{"formula": "Ta₄N₅", "sg": "I4/m, no. 87", "xc": "DFT (r2SCAN)", "average phonon frequency of the Ta atoms [cm^-1]": 146, "average phonon frequency of the N atoms [cm^-1]": 548}
{"formula": "Ca(PF₆)F", "sg": "P1̄, no. 2", "xc": "DFT (r2SCAN)", "average phonon frequency of the Ca atoms [cm^-1]": 205, "average phonon frequency of the P atoms [cm^-1]": 627, "average phonon frequency of the F atoms [cm^-1]": 377}
{"formula": "orthorhombic SiS₂", "xc": "r²SCAN+rVV10", "average phonon frequency of the Si atoms [cm^-1]": 393, "average phonon frequency of the S atoms [cm^-1]": 260}
{"formula": "Ca₂LaInSe₄", "sg": "P2/m, no. 10", "xc": "r²SCAN+rVV10", "DOS-weighted average phonon frequency ωav [cm^-1]": 120, "Debye temperature from the mean lattice vibrational frequency [K]": 231, "maximum phonon gap [cm^-1]": 0, "ZPVE [meV/atom]": 22.4, "specific heat cv at 298 K [J g⁻¹ K⁻¹]": 0.297}
{"formula": "Gd₆OsO₁₂", "sg": "R3̄, no. 148", "xc": "DFT (r2SCAN)", "average phonon frequency of the Gd atoms [cm^-1]": 137, "average phonon frequency of the Os atoms [cm^-1]": 191, "average phonon frequency of the O atoms [cm^-1]": 401}
{"formula": "ZnGeAsP", "sg": "R3m, no. 160", "xc": "DFT (r2SCAN)", "DOS-weighted average phonon frequency ωav [cm^-1]": 204, "Debye temperature from the mean lattice vibrational frequency [K]": 392, "maximum phonon gap [cm^-1]": 88, "ZPVE [meV/atom]": 38.0, "specific heat cv at 298 K [J g⁻¹ K⁻¹]": 0.371}
{"formula": "Ag₃MnF₇", "sg": "Cm, no. 8", "xc": "r²SCAN+U", "average phonon frequency of the Ag atoms [cm^-1]": 98, "average phonon frequency of the Mn atoms [cm^-1]": 290, "average phonon frequency of the F atoms [cm^-1]": 248}
{"formula": "Ba₃MnSb₂O₉", "sg": "C2/c, no. 15", "xc": "r²SCAN+U", "average phonon frequency of the Ba atoms [cm^-1]": 93, "average phonon frequency of the Mn atoms [cm^-1]": 202, "average phonon frequency of the Sb atoms [cm^-1]": 241, "average phonon frequency of the O atoms [cm^-1]": 386}
{"formula": "Bi₂MgO₄", "sg": "C2/m, no. 12", "xc": "DFT (r2SCAN)", "average phonon frequency of the Bi atoms [cm^-1]": 109, "average phonon frequency of the Mg atoms [cm^-1]": 288, "average phonon frequency of the O atoms [cm^-1]": 380}
{"formula": "La₅Sn₃Br", "sg": "P6₃/mcm, no. 193", "xc": "DFT (r2SCAN)", "average phonon frequency of the La atoms [cm^-1]": 85, "average phonon frequency of the Sn atoms [cm^-1]": 94, "average phonon frequency of the Br atoms [cm^-1]": 120}
{"formula": "Zr₃Ni₃Sb₄", "sg": "I4̄3d, no. 220", "xc": "DFT (r2SCAN)", "average phonon frequency of the Zr atoms [cm^-1]": 138, "average phonon frequency of the Ni atoms [cm^-1]": 198, "average phonon frequency of the Sb atoms [cm^-1]": 142}
{"formula": "double perovskite Nd₂MgIrO₆", "xc": "DFT (r2SCAN)", "average phonon frequency of the Nd atoms [cm^-1]": 133, "average phonon frequency of the Mg atoms [cm^-1]": 348, "average phonon frequency of the Ir atoms [cm^-1]": 193, "average phonon frequency of the O atoms [cm^-1]": 422}
{"formula": "Sr5Ga6O14", "sg": "P21/c", "xc": "DFT (r2SCAN)", "average phonon frequency of the Sr atoms [cm^-1]": 135, "average phonon frequency of the Ga atoms [cm^-1]": 252, "average phonon frequency of the O atoms [cm^-1]": 428}
{"formula": "PdGe₂", "sg": "Fm3̄m, no. 225", "xc": "DFT (r2SCAN)", "average phonon frequency of the Pd atoms [cm^-1]": 111, "average phonon frequency of the Ge atoms [cm^-1]": 138}
{"formula": "AlB₁₂C₂", "sg": "Cm, no. 8", "xc": "DFT (r2SCAN)", "DOS-weighted average phonon frequency ωav [cm^-1]": 694, "Debye temperature from the mean lattice vibrational frequency [K]": 1331, "maximum phonon gap [cm^-1]": 29, "ZPVE [meV/atom]": 129.0, "specific heat cv at 298 K [J g⁻¹ K⁻¹]": 0.933}
{"formula": "RbNbF₆", "sg": "R3̄, no. 148", "xc": "DFT (r2SCAN)", "average phonon frequency of the Rb atoms [cm^-1]": 70, "average phonon frequency of the Nb atoms [cm^-1]": 264, "average phonon frequency of the F atoms [cm^-1]": 288}